1. PtPd₃Si₈ in Pm3̄m: SevenNet-0 (machine-learned potential) K0 121 GPa
2. Hg₂CdSe₂Te in Cmc2₁: PET-OMAD-S+D3(BJ) (machine-learned potential) K0 50 GPa
3. Ru4NiAu in P4/mmm: MACE-MPA-0 (machine-learned potential) K0 192 GPa
4. SrGaP in P3m1: PET-OMat-S+D3(BJ) (machine-learned potential) K0 46 GPa
5. Sc₆Mg₂BO in Fm3̄m: SevenNet-0 (machine-learned potential) K0 89 GPa
6. ordered SnS₀.₂Te₀.₈ in R3̄m: GGA-PBEsol K0 49 GPa
7. Sr2Mg2SiGe in P4mm: GGA-PBEsol K0 44 GPa
8. InMg₃N₃ in P4/mmm: GGA-PBEsol K0 106 GPa
9. PdCu4Sn in F-43m: GGA-PBEsol K0 146 GPa
10. CdHgZnSe3 in Imm2: GGA-PBEsol K0 56 GPa
11. ZnAuTi₂ in I4/mmm: GGA-PBEsol K0 142 GPa
12. ordered W₀.₅Mo₀.₅SSe in P6̄m2: GFN1-xTB (tight binding) (remark: doubtful: it relaxed to a cell whose proportions differ from the given one's by over 8%) K0 54 GPa
13. TiRu3RhAl3 in Amm2: MACE-MPA-0 (machine-learned potential) K0 211 GPa
14. CaNiSiGe2 in I4mm: GGA-PBEsol K0 94 GPa
15. TiTaPtAl5 in Pmm2: GGA-PBEsol K0 140 GPa
16. ordered SrGa₀.₅Al₀.₅ in R3m: optB88-vdW K0 26 GPa
17. Ca₄As₂HI in R3̄m: GGA-PBEsol K0 32 GPa
18. Ga7Al in Fm-3m: PET-MAD-S 1.6 (machine-learned potential) K0 53 GPa
19. Zr₂Hf₂O in P3̄m1: HSE (remark: doubtful: the cell is unstable against strain in DFT) K0 131 GPa
20. Cs3NaSe in Pm-3m: SOGGA K0 8 GPa
21. Au₉V₂Nb in P3̄m1: r²SCAN K0 147 GPa
22. PdMgO₃ in P6₃22: GGA-PBEsol K0 120 GPa
23. NiPdGeSi in Pmn2₁: GGA-PBEsol K0 161 GPa
24. ordered Zr₄Al₀.₅In₀.₅ in P4/m: MACE-MPA-0 (machine-learned potential) K0 95 GPa
25. HfPtCuIn in F-43m: r²SCAN K0 164 GPa
26. InGa4Al2As7 in R3m: GGA-PBEsol K0 67 GPa
27. In₂Au₂MgSr in P3̄m1: GGA-PBEsol K0 59 GPa
28. NiTa₃ in Pm3̄n: BEEF-vdW K0 201 GPa
29. SrSe₃ in P4̄2₁m: GGA-PBEsol K0 41 GPa
30. Ir3S8 in R-3: r²SCAN K0 125 GPa
31. HfTiCN in P-6m2: PET-MAD-S 1.6 (machine-learned potential) K0 234 GPa
32. chalcopyrite ZnSiN₂: GGA-PBEsol K0 212 GPa